Ti6ZnSi [Pm-3] by GGA-PBEsol (remark: without LO-TO splitting) -> top optical phonon 331 cm-1
trigonal PbSrLi2Sb2 [P-3m1] by GGA-PBEsol (remark: doubtful: two programs disagree under PBEsol) -> mean electron mass 0.16 m_e
tetragonal Mg3YCa2 [P4/mmm] by GGA-PBEsol -> volume 28.9 Å³/atom
tetragonal PbMg2GeAs4 [I-4] by HSE -> calculated band gap 0.94 eV
BaZnBO3F [P-6], +1% biaxial strain in the (11-20) plane by r²SCAN -> static permittivity 10.4
trigonal CdBa2H6 [P-3m1] by r²SCAN -> energy of formation -0.42 eV/atom
monoclinic ZnMgCa4P2As2 [Cm] by r2SCAN+D3(BJ) (remark: doubtful: it includes the strain energy of another functional's geometry) -> energy of mixing from Ca2MgPAs and Ca2ZnPAs in the Cmc21 structure 4.158 meV/atom
orthorhombic BaSI [Immm] by r²SCAN -> density 4.120 g/cm³, mean distance to the nearest neighbour 2.946 Å, lattice constant a 4.553 Å, lattice constant b 6.869 Å, lattice constant c 15.28 Å, mean distance from the S site to its first shell of neighbours 2.113 Å